Task: estimate the r²SCAN+rVV10 result for SnGe2 [C2/m] (remark: doubtful: it includes the strain energy of another functional's geometry).
Answer: heat of formation 0.0 eV/atom

Q: What does HSE06 give for the (11-20) surface of NaLiCuF$_{6}$ [P312] (d$_{slab}$ = 7.5 Å)?
A: The max. atomic spin moment m$_{s}$ is 1.303 μ_B.

Q: What does PBEsol give for Nb3GaC [Cmcm]?
A: The electronic density of states near the Fermi level (within about 0.4 eV) is 0.444 states/eV per atom.

Task: estimate the PBEsol result for a Tl-for-Al substitution (site 1 of 2) in ordered RhIn$_{0.2}$Al$_{0.8}$ [P4/mmm] (1 out of 16).
Answer: electronic density of states near the Fermi level (within about 0.4 eV) 0.278 states/eV per atom

Task: estimate the PBEsol result for the (001) surface of Hf$_{4}$NbN$_{5}$ [I4/m] (d$_{slab}$ = 6.7 Å).
Answer: surface formation energy 1.7 J m⁻²

Q: What does r2SCAN give for Ti$_{3}$W$_{3}$Al$_{2}$C$_{4}$ [P3m1]?
A: The electronic density of states near the Fermi level (within about 0.4 eV) is 0.441 states/eV per atom.

Task: estimate the PBEsol result for the (100) surface of Tl2MnSnTe4 [I-42m] (12.6 Å film) (remark: not the ground state).
Answer: valence band maximum below the vacuum level 5.0 eV

Q: What does HSE06 give for Ba$_{4}$Ga$_{8}$PSe$_{15}$ [P2]?
A: The theoretical largest gap near E$_{F}$ is 1.097 eV, the theoretical HOMO-LUMO gap is 0.975 eV and the max. atomic spin moment m$_{s}$ is 0.457 μ_B.

Q: What does DD-RSH-CAM give for a Te-for-Ti substitution in tetragonal PbTiO$_{3}$ [P4mm] (1 out of 8)?
A: The theoretical largest gap near E$_{F}$ is 3.932 eV and the theoretical HOMO-LUMO gap is 3.932 eV.

Task: estimate the HSEsol result for K$_{2}$ThAu$_{2}$Te$_{4}$ [C2/m].
Answer: theoretical bandgap 1.4 eV

Task: estimate the BEEF-vdW result for ThSi2-type YSi$_{2}$.
Answer: electronic density of states near the Fermi level (within about 0.4 eV) 0.415 states/eV per atom

Q: What does MACE-MPA-0 (machine-learned potential) give for the (10-11) surface of Sn4Bi2P [R-3m] (7.4 Å film)?
A: The surface formation energy is 0.2 J m⁻².

Task: estimate the BEEF-vdW result for the (001) surface of SrPdP [P2$_{1}$3] (d$_{slab}$ = 12.7 Å).
Answer: electronic density of states near the Fermi level (within about 0.2 eV) 0.415 states/eV per atom

Q: What does r2SCAN give for Ta substituting for Sc in ScCo2Sn [Fm-3m] (1 in 8)?
A: The electronic density of states near the Fermi level (within about 0.4 eV) is 0.427 states/eV per atom, the spin polarization P close to the Fermi level is 23.48 %, the total spin magnetic moment of the cell is 10.45 μ_B and the max. atomic spin moment m$_{s}$ is 0.957 μ_B.

Task: estimate the HSE12 result for a (101)-cut slab of Sr$_{2}$YCu$_{3}$O$_{6}$ (~11 Å thick, indexed on the ordered crystal's axes, outermost Cu replaced by Zn) (remark: doubtful: this k-mesh is coarse for a metal).
Answer: work function Φ 3.2 eV

Q: What does GAM give for a neutral native S interstitial in MgScS$_{2}$ [R-3m] (28-atom cell, chemical potentials of the pure elements)?
A: The defect formation energy is 1.9 eV.

Task: estimate the HISS+SOC result for the (110) surface of MgCu$_{2}$SnSe$_{4}$ [Pmn2$_{1}$] (d$_{slab}$ = 10.6 Å).
Answer: EA 3.8 eV

Q: What does r2SCAN give for S substituting for Cl in Cs4HClBr2 [P2/m] (1 in 4)?
A: The a is 8.675 Å, the lattice constant b is 5.006 Å, the lattice constant c is 8.614 Å, the average nearest-neighbor distance at the 6-coordinate dopant site is 3.530 Å and the change in average atomic volume is 0.626 %.

Q: What does HSE06 give for a neutral Sn-site vacancy (site 3 of 3) in Sn$_{4}$S$_{3}$SeTe$_{4}$ [Cm] (48-atom host supercell)?
A: The electronic density of states near the Fermi level (within about 0.4 eV) is 0.178 states/eV per atom.

Task: estimate the HSE06 result for Cu3AgO4 [Pmmm] (remark: doubtful: a missing or small moment may come from starting with too little spin, or none).
Answer: electronic density of states near the Fermi level (within about 0.4 eV) 0.361 states/eV per atom

Task: estimate the r²SCAN+SOC result for neutral vanadium on the Pd site (14-fold site) in V$_{3}$Pd$_{4}$ [P6/mmm] (Pd-rich limit, 28-atom supercell) (remark: doubtful: it includes the strain energy of another functional's geometry).
Answer: defect formation energy 1.0 eV

Q: What does r²SCAN+D3(BJ)-ATM give for Pt substituting for Si in SiC2N4 [Pn-3m] (1 in 8)?
A: The ΔE$_{sub}$ is 9.5 eV.

Q: What does r²SCAN+D3(BJ) give for HfTi$_{2}$S$_{3}$Se$_{3}$ [Cm]?
A: The heat of formation is -1.5 eV/atom.

Task: estimate the HSE06 result for a (100)-oriented surface of barium nickel oxide (BaNiO₂) [Cmcm] (slab thickness = 11.3 Å).
Answer: EA 2.4 eV